Computed values

r2SCAN gives Ba4Te2I3 (Immm) a volume per atom of 47.7 A^3/atom.